Calculations on an In atom (bonded to 5 O at 2.09 to 2.32 Å) in indium zinc oxide (amorphous, 2 In per 1 Zn) (defect-free, quenched sample 3) with HSE06 on r²SCAN geometries (remark: such values missed their lab check, which had only other elements; a learned potential made the glass) yield a C_Q (e²qQ/h) of ¹¹⁵In of 456 MHz.